Simulation summary

In-Ga-Zn oxide (amorphous, 1:1:2 metal atomic ratio), O atom (bonded to 1 In, 1 Ga and 1 Zn; 3.35 Å from the defect) at an O vacancy holding two H (charge +2; as one H on metal and a hydroxyl; the missing O was bonded to 1 In and 3 Zn; nearest metals Zn at 2.0 Å, Zn at 2.0 Å, In at 2.1 Å, Zn at 2.4 Å and Zn at 3.6 Å)
functional: LAK on r2SCAN geometries
remark: such values missed their lab check; a learned potential made the glass
¹⁷O C_Q: 5.13 MHz